{"compound": "substrate-free HfO2 film 6 cation layers thick, cut parallel to the (001) plane of the tetragonal P42/nmc crystal", "system": "Miller indices referred to a 3.6 × 3.6 × 5.2 Å cell, under +3% biaxial strain, clean surfaces", "method": "LDA on r²SCAN+rVV10 geometries", "remark": "not checked against measurements; it may have no barrier to the lower form; only metastable", "surface energy (mean of both faces, relative to the equally strained crystal) [J/m2]": 1.41, "energy relative to the bulk monoclinic (P21/c) phase without strain [meV per cation]": 673.1, "magnitude of the difference between its faces' vacuum levels [eV]": 0.00}
{"compound": "free-standing Hf0.5Zr0.5O2 slab (parent phase: antipolar orthorhombic Pbca, orientation: (100), cation layers: 5)", "system": "hkl relative to a 10.0 Å × 5.2 Å × 5.1 Å cell, alternating Hf and Zr cation planes, unpassivated", "method": "HSE06 on r²SCAN+rVV10 geometries", "remark": "not checked against measurements; it may have no barrier to the lower form; only metastable", "surface energy (mean of both faces) [J/m2]": 1.92, "energy relative to the bulk monoclinic (P21/c) phase [meV per cation]": 691.1, "magnitude of the difference between its faces' vacuum levels [eV]": 0.29}